Simulation summary

| crystal | system | method | remark | energy of the final state relative to the initial state [eV] |
|---|---|---|---|---|
| N3≡Ga• dangling bond near the SiO2/Al0.25Ga0.75N polar-face interfaces | 0.6 Å into the Al0.25Ga0.75N from interface 1, the metal face, (0001), of Al0.25Ga0.75N against SiO2, total charge 0, reaction: among the atoms of Ga• + H2S, a step that breaks Ga-O and S-H and forms Al-S, Ga-O and O-H | HSE06 | one path at one site in one model; not checked against measurements | -0.20 |
| an N vacancy near the interface of HfO2 on GaN(0001) | 1.5 Å into the GaN from interface 1, the Ga face, (0001), of GaN against HfO2, total charge +2, reaction: H in the N vacancy → the vacancy + H on a nearby anion | r2SCAN | one path at one site in one model; an end point may not be fully relaxed; the reactants have a lower arrangement; the products have a lower arrangement; not checked against measurements | 1.16 |
| near-interfacial V_O in an amorphous Al2O3/SiO2 bilayer, both layers amorphous | 2.1 Å into the amorphous Al2O3 from interface 1, total charge 0, reaction: the O vacancy + H2 → 2 H on its cations | RPBE | one path at one site in one model; not checked against measurements | -1.34 |
| a regular Ga-O bond near the interface of SiO2 on the polar faces of GaN | 0.0 Å into the GaN from interface 1, the Ga face, (0001), of GaN against SiO2, total charge 0, reaction: among the atoms of Ga-O + HF, a step that breaks Ga-O, Ga-F and O-H and forms Ga-F, Ga-O and O-H | r2SCAN+rVV10 | one path at one site in one model; may include a change elsewhere in the stack; not checked against measurements | -0.65 |